First-principles data

When Ru₂IrNiSi₈ [R3m] (under an applied pressure of 20 GPa) is calculated with r2SCAN+SOC, the density of states within about 0.4 eV of the Fermi energy is 0.303 states/eV per atom. We ran GFN1-xTB (tight binding) on WMo2ReSe8 [P-6m2] (remark: doubtful: it relaxed to a cell whose proportions differ from the given one's by over 8%) and found that its density of states within about 0.4 eV of the Fermi energy is 0.269 states/eV per atom. As measured, unstrained MnPd (CuAuI type, P4/mmm) has an ordered moment of 4.4 μB (for Mn, 298 K, neutron diffraction). We ran GGA-PBEsol on L10 MnPd [P4/mmm] (+1.5% shear deformation between [100] and [001]) and found that its density of states within about 0.4 eV of the Fermi energy is 0.492 states/eV per atom, its maximum local spin moment is 3.672 μ_B, its strain energy is 1.006 meV/atom and its shear component of the stress tensor is 1.542 GPa. We ran GGA-PBE on TaRuN₂ [P6̄] (under an applied pressure of 3 GPa) and found that its density of states within about 0.4 eV of the Fermi energy is 0.644 states/eV per atom. When AuNi₃Sn₄ [Pmma] is calculated with GGA-PBEsol, the density of states within about 0.4 eV of the Fermi energy is 0.479 states/eV per atom. We ran LDA on CoWP [Pnma] (+2.4% shear deformation between [010] and [001]) and found that its density of states within about 0.4 eV of the Fermi energy is 0.610 states/eV per atom. We ran GGA-PBE on RuMo₃Si₈ [Cmmm] (uniaxially strained by +2% along [010]) and found that its density of states within about 0.4 eV of the Fermi energy is 0.367 states/eV per atom. When elemental antimony [P6₃/mmc] is calculated with GGA-PBE (remark: doubtful), the density of states within about 0.4 eV of the Fermi energy is 0.481 states/eV per atom and the ΔE relative to Pm3̄m is 93.07 meV/atom.